Compound; Space group; Method; Seebeck tensor component S_bb at 600 K without doping [μV/K]; Seebeck tensor component S_bb at 900 K without doping [μV/K]
Sn4CaTe5; Immm, No. 71; HSE06 + spin-orbit coupling; -8; -10